TiMoTe4 (space group C2/m), sheet, 1 layer by rev-vdW-DF2 => average distance from each atom to its closest neighbor 2.752 Å, thickness excluding van der Waals radii 3.627 Å, lattice constant a 3.594 Å, cell parameter along the b axis 6.298 Å
Al3Ni3Zr2Hf (space group Amm2, no. 38), (0 1 0) surface, thickness t = 5.9 Å by GGA-PBE => average distance from each atom to its closest neighbor 2.544 Å, height difference between the highest and lowest nuclei in the film 4.518 Å, shortest interatomic distance 2.441 Å